Calculated properties

| formula | symmetry | functional | result | experiment |
|---|---|---|---|---|
| KLa2GaS5 | I4/mcm | r²SCAN+rVV10 | mass per unit volume 4.17 g/cm^3; decomposition energy (negative if stable) 50 meV/atom; cohesive energy 5.00 eV/atom | - |
| BeWN2 | R3m | DFT-PBE | mass per unit volume 10.20 g/cm^3; cohesive energy 6.44 eV/atom | - |
| ZrNi4Al8 intermetallic | I4/mmm | DFT (r2SCAN) | mass per unit volume 4.96 g/cm^3; decomposition energy (negative if stable) 161 meV/atom; cohesive energy 4.55 eV/atom; total DOS at the Fermi energy 0.25 per eV per atom | - |
| copper zinc silicon selenide | I-4 | DFT-PBE | mass per unit volume 5.10 g/cm^3; cohesive energy 3.30 eV/atom | Cu2ZnSiSe4 (wurtz-stannite, Pmn21): density 5.242 g/cm³ (300 K, X-ray) |
| holmium molybdenum ruthenium germanide HoMo2Ru4Ge2 | P4/mmm | DFT-PBE | mass per unit volume 10.19 g/cm^3; decomposition energy (negative if stable) 55 meV/atom; total DOS at the Fermi energy 0.71 per eV per atom | - |
| CrTiO(PO4) | C2/c | DFT (r2SCAN) | mass per unit volume 3.86 g/cm^3; decomposition energy (negative if stable) 114 meV/atom; cohesive energy 5.76 eV/atom | - |
| manganese oxide Mn5O8 | F-43m | DFT-PBE | mass per unit volume 4.83 g/cm^3; decomposition energy (negative if stable) 28 meV/atom; cohesive energy 5.06 eV/atom; total DOS at the Fermi energy 0.19 per eV per atom | Mn5O8 (phase not stated): density 4.85 g/cm³ (293 K) |
| CeTl intermetallic | Cmcm | DFT (r2SCAN) | mass per unit volume 8.89 g/cm^3; decomposition energy (negative if stable) 12 meV/atom; cohesive energy 3.45 eV/atom; total DOS at the Fermi energy 0.79 per eV per atom | - |
| La2MnP2F2 | P-4m2 | DFT (r2SCAN) | mass per unit volume 5.29 g/cm^3; decomposition energy (negative if stable) 73 meV/atom; cohesive energy 5.27 eV/atom | - |
| Au4P2S6 | P-1 | optB86b-vdW | mass per unit volume 6.38 g/cm^3; decomposition energy (negative if stable) 19 meV/atom | - |
| ordered TiNiGe0.5Si0.5 | P2_1/m | DFT (r2SCAN) | mass per unit volume 6.52 g/cm^3; decomposition energy (negative if stable) 23 meV/atom; cohesive energy 5.32 eV/atom; total DOS at the Fermi energy 0.12 per eV per atom | - |
| manganese scandium oxide MnScO3 | R3 | r²SCAN+U | mass per unit volume 4.49 g/cm^3 | MnScO3 (P63cm): density 4350 kg/m³ |
| Ti6CSb2N | Fm-3m | DFT-PBE | mass per unit volume 6.11 g/cm^3; decomposition energy (negative if stable) 127 meV/atom; cohesive energy 5.72 eV/atom; total DOS at the Fermi energy 1.19 per eV per atom | - |
| Sb2AsBr2 | C2/m | r²SCAN+rVV10 | mass per unit volume 4.94 g/cm^3; decomposition energy (negative if stable) 44 meV/atom; cohesive energy 2.64 eV/atom | - |
| rubidium palladium vanadium bromide Rb2PdVBr6 | P4/mmm | DFT (r2SCAN) | mass per unit volume 4.58 g/cm^3; decomposition energy (negative if stable) 84 meV/atom; cohesive energy 3.11 eV/atom; total DOS at the Fermi energy 0.31 per eV per atom | - |
| U2Mo | P6/mmm | DFT (r2SCAN) | mass per unit volume 17.54 g/cm^3; decomposition energy (negative if stable) 45 meV/atom; cohesive energy 5.48 eV/atom; total DOS at the Fermi energy 1.38 per eV per atom | - |
| zinc zirconium nitride ZnZrN2 | P6_3mc | r²SCAN+rVV10 | mass per unit volume 6.28 g/cm^3; decomposition energy (negative if stable) -51 meV/atom; cohesive energy 5.49 eV/atom | - |
| CeMn2SiN | Cmcm | DFT (r2SCAN) | mass per unit volume 6.42 g/cm^3; cohesive energy 4.86 eV/atom; total DOS at the Fermi energy 0.58 per eV per atom | - |
| lanthanum iron ruthenium oxide LaFeRuO6 | P2_1/m | r²SCAN+U | mass per unit volume 5.66 g/cm^3; total DOS at the Fermi energy 0.31 per eV per atom | - |
| SrNiTi2O6 | R3 | r²SCAN+U | mass per unit volume 4.92 g/cm^3 | - |
| CoSbS3 | Pnma | r²SCAN+rVV10 | mass per unit volume 5.00 g/cm^3; decomposition energy (negative if stable) 27 meV/atom; cohesive energy 3.81 eV/atom | - |
| barium zirconium vanadium oxide BaZrV2O8 | P-3m1 | DFT (r2SCAN) | mass per unit volume 3.80 g/cm^3; decomposition energy (negative if stable) -8 meV/atom; cohesive energy 6.39 eV/atom | - |
| niobium palladium phosphide NbPdP8 | P-1 | DFT (r2SCAN) | mass per unit volume 4.27 g/cm^3; decomposition energy (negative if stable) 104 meV/atom; cohesive energy 4.04 eV/atom; total DOS at the Fermi energy 0.35 per eV per atom | - |
| silver oxide Ag7O4 | R-3m | DFT (r2SCAN) | mass per unit volume 6.73 g/cm^3; decomposition energy (negative if stable) 89 meV/atom; cohesive energy 2.92 eV/atom; total DOS at the Fermi energy 0.58 per eV per atom | - |